DFT results

We ran DFT-r2SCAN on a zinc vacancy defect adjacent to the hydrogen interstitial in IGZO (space group P2/m) (ordered cations, spin moment of 1 μB in the 0 charge state and 0 μB in the -1 charge state) (remark: one charge is never the lowest (negative U); this method missed its lab check) and found that its transition level above valence band (0/-1) is 0.15 eV and its transition level below conduction band (0/-1) is 1.64 eV.
When a free-standing 1.1 nm thick (100) film of Mo (space group Im-3m) (7 atomic layers, with 10.1 N atoms/nm² adsorbed in an ordered layer on the top face, 300 K, current along [001]) is calculated with RPBE on rescaled r2SCAN geometries (remark: not checked against measurements), the ballistic conductance per width is 11.9 G₀/nm, the ballistic conductance per cross-sectional area is 0.828 ×10¹⁵ S/m², the ratio to the bulk's ballistic conductance per area is 0.664, the ratio to the bulk's conductivity (at the same constant relaxation time) is 0.326 and the share of the ballistic conductance in the majority spin channel is 54 %.
We ran ωB97M-V with measured sublimation enthalpies on the reaction Ru(cymene)(tmm)(g) + 2 CH3OH(g) → Ru(s) + 7 C2H4(g) + 2 CO(g) (cymene: p-cymene, tmm: trimethylenemethane) (remark: this method missed its lab check) and found that its reaction enthalpy at 298 K is 3.62 eV.
When the band of the Si-O stretch of OH bonded to Si (mixed with the bend of OH bonded to Si; motion of the slab's own bonds; 4 modes per cell) at the reacting site before the step O-H* + InMe3 → O-InMe2* + CH4 on hydroxylated (101) face of α-cristobalite SiO2 with 4.9 OH nm⁻² present as single silanols (simulation cell of 1.6 nm²) is calculated with rev-vdW-DF2, the mean length of the stretching bonds is 1.644 Å.